Cu4Ge3O8 [R-3m], temperature: 600, bands: hse06, doping: 21
functional: Boltzmann transport with scattering in proportion to the density of states (r²SCAN's bands fitted to HSE06's, with spin-orbit coupling)
Seebeck coefficient with 10²¹ holes per cm³ at 600 K, with scattering in proportion to the density of states: 185 μV/K